(001) As2 K1 Ni2 surface (space group C2/m), without spin polarization
functional: DFT (r2SCAN)
surface formation energy: 0.4 J m-2